Computed values

When Ho2V2C3 (space group C2/m) is calculated with DFT-r2SCAN, the shear modulus is 101 GPa and the E is 247 GPa.